Sn4In3 (space group I4/mmm, tetragonal)
functional: r²SCAN
nearest neighbours (In–In): 3.24 Å
nearest neighbours (Sn–Sn): 3.24 Å

HfTi2Ni3PdAs4 (space group Pm)
functional: r²SCAN
bulk modulus: 147 GPa

CuBaAs (space group I41md, tetragonal)
functional: r2SCAN+rVV10
nearest neighbours (Cu–As): 2.50 Å
nearest neighbours (Ba–Cu): 3.31 Å

V2WMo3 (space group Cmmm)
functional: r²SCAN
plasma frequency: 6.30 eV
rms Fermi velocity: 6.97 ×10⁵ m/s
resistivity times mean free path: 9.45 ×10⁻¹⁶ Ω m²
lowest plasma frequency: 6.09 eV
highest plasma frequency: 6.68 eV
resistivity times mean free path along best axis: 8.60 ×10⁻¹⁶ Ω m²